{"formula": "BrCuHgSe", "sg": "Pmma", "xc": "r2SCAN+rVV10", "field gradient Vzz (Cu) [×10²¹ V/m²]": 2.49, "field gradient's asymmetry (Cu)": 0.23, "quadrupole coupling size (Cu) [MHz]": 13.2, "highest NQR line (Cu) [MHz]": 6.67, "field gradient Vzz (Se) [×10²¹ V/m²]": -22.4, "field gradient's asymmetry (Se)": 0.19}
{"formula": "BaGaRuZn2", "sg": "P4/mmm", "xc": "r2SCAN", "electrons per atom (filled shells, Ga 4s)": 1.5, "band centre from the Fermi level (filled shells, Ga 4s) [eV]": -5.87, "electrons per atom (filled shells, Ga 4p)": 2.6, "band centre from the Fermi level (filled shells, Ga 4p) [eV]": -2.06}
{"formula": "Ag2B4O7", "sg": "P-1", "xc": "r2SCAN", "electron mass (at 4° from the normal to the ab plane) [m_e]": 0.62, "electron mass (at 7° from a) [m_e]": 0.64, "electron mass (at 6° from b) [m_e]": 0.71}
{"formula": "YbCo4O8", "sg": "C2/m", "xc": "r2SCAN+U", "hole mass (at 14° from a) [m_e]": 1.6, "hole mass (along b) [m_e]": 3.2, "hole mass (at 14° from the normal to the ab plane) [m_e]": 12}
{"formula": "Eu3NPb", "sg": "Pm-3m", "xc": "r2SCAN+rVV10", "site moments (Eu) [μB]": 6.54, "site moments (Pb) [μB]": -0.15, "site moments (N) [μB]": -0.30}
{"formula": "Mg3BiN", "sg": "Pm-3m", "xc": "HSE06", "calculated least direct gap [eV]": 1.47, "calculated band gap with spin-orbit coupling [eV]": 0.80, "calculated least direct gap with spin-orbit coupling [eV]": 1.09}
{"formula": "GaCrTe3", "sg": "Pnma", "xc": "r2SCAN+rVV10", "shear modulus [GPa]": 16.5, "Young's modulus [GPa]": 41.5, "Poisson ratio": 0.26, "density [g/cm³]": 5.67, "hydrostatic bulk modulus [GPa]": 27.5, "universal anisotropy index": 1.0}
{"formula": "Ag3Cl8Mn", "sg": "C2/m", "xc": "r2SCAN+U+rVV10", "electrons per atom (filled shells, Ag 4d)": 9.5, "band centre from the Fermi level (filled shells, Ag 4d) [eV]": -3.53, "electrons per atom (filled shells, Mn 3d)": 5.2, "band centre from the Fermi level (filled shells, Mn 3d) [eV]": -3.08, "electrons per atom (filled shells, Cl 3p)": 5.5, "band centre from the Fermi level (filled shells, Cl 3p) [eV]": -2.80}
{"formula": "BaSn3Te4", "sg": "Cmmm", "xc": "r2SCAN+rVV10", "bulk over shear modulus": 1.85, "longitudinal sound speed [km/s]": 3.46, "transverse sound speed [km/s]": 1.94, "mean sound speed [km/s]": 2.15, "Debye temperature [K]": 197, "minimum lattice thermal conductivity [W/(m K)]": 0.38}
{"formula": "Nb2O7U", "sg": "Cmcm", "xc": "r2SCAN+U", "elastic constant (C11) [GPa]": 367, "elastic constant (C12) [GPa]": 135, "elastic constant (C13) [GPa]": 131, "elastic constant (C22) [GPa]": 275, "elastic constant (C23) [GPa]": 124, "elastic constant (C33) [GPa]": 340}
{"formula": "Y6IrCu2", "sg": "Immm", "xc": "r2SCAN", "states at the Fermi level [per eV per atom]": 0.83}
{"formula": "AlCo2Zn", "sg": "P4/mmm", "xc": "r2SCAN", "mean Bader basin volume (Co) [Å³]": 14.7, "mean Bader basin volume (Zn) [Å³]": 11.2, "mean Bader basin volume (Al) [Å³]": 5.8}
{"formula": "MgPtSrZn2", "sg": "Imm2", "xc": "r2SCAN", "states at the Fermi level per eV per atom of its element (Sr 4d)": 0.55, "states at the Fermi level per eV per atom of its element (Pt 5d)": 0.15, "states at the Fermi level per eV per atom of its element (Zn 3d)": 0.007}
{"formula": "CrK2P2S7", "sg": "C2/m", "xc": "r2SCAN+rVV10", "electron mass (at 3° from a) [m_e]": 5.3, "electron mass (along b) [m_e]": 9.6}
{"formula": "Ba2Ga3Sn4Zn", "sg": "P-4m2", "xc": "r2SCAN", "resistivity times mean free path along worst axis [×10⁻¹⁶ Ω m²]": 142}
{"formula": "Nd6Pd13Zn4", "sg": "Im-3m", "xc": "r2SCAN", "interband ε2 (0.5 eV)": 48, "interband ε2 (0.75 eV)": 52, "interband ε2 (1 eV)": 37, "interband ε2 (1.25 eV)": 30, "interband ε2 (1.5 eV)": 24, "interband ε2 (2 eV)": 16}
{"formula": "CsCuNa2O2", "sg": "Pnnm", "xc": "r2SCAN", "electron density of states mass [m_e]": 0.75, "effective density of conduction states at 300 K [per cm³]": 1.6e+19, "distance to the next conduction band [eV]": 1.20, "hole mass [m_e]": 12, "hole density of states mass [m_e]": 14, "effective density of valence states at 300 K [per cm³]": 1.4e+21}
{"formula": "Au3Zn7", "sg": "C2/m", "xc": "r2SCAN", "states at the Fermi level [per eV per atom]": 0.23}
{"formula": "Au2InGe", "sg": "R-3m", "xc": "r2SCAN", "interband ε2 (0.5 eV)": 45, "interband ε2 (0.75 eV)": 41, "interband ε2 (1 eV)": 41, "interband ε2 (1.25 eV)": 38, "interband ε2 (1.5 eV)": 24, "interband ε2 (2 eV)": 19}
{"formula": "Cl12La7Pd", "sg": "P-1", "xc": "r2SCAN+rVV10", "net moment [μB per atom]": 0.15}
{"formula": "NbO9RbSi3", "sg": "P-6c2", "xc": "r2SCAN", "volume [Å³ per atom]": 14.4}
{"formula": "IK2N3", "sg": "P4/mbm", "xc": "r2SCAN shifted to the HSE06 gap", "onset of direct absorption at 1 per μm [eV]": 5.39, "calculated onset above band gap [eV]": 0.31, "onset of direct absorption at 10 per μm [eV]": 5.79, "direct absorption at 589 nm [per μm]": 0.00, "efficiency of an ideal solar cell 0.5 μm thick by direct absorption [%]": 0.0}
{"formula": "Ho2O5Re", "sg": "I4/m", "xc": "r2SCAN", "distance to the next valence band [eV]": 0.00}
{"formula": "Au4Ba2In3Mg", "sg": "P-4m2", "xc": "r2SCAN", "width of hyperbolic range [eV]": 0.00, "mean interband ε2 from 800 to 2500 nm": 31}